First-principles data

Crystal	System	Method	Remark	COM distance from the sheet midplane [Å]	Lateral COM distance from the defect centre [Å]	Molecular-axis tilt from the membrane normal [deg]	sum of the net atomic Bader charges in the molecule [e]	Distance between the closest pair of molecule O and sheet C atoms [Å]	O-O bond distance in the molecule [Å]
one O2 molecule on free-standing graphene with a divacancy	physically adsorbed	r²SCAN+rVV10	the molecule can also react with the sheet	2.90	0.02	90	-0.03	3.17	1.227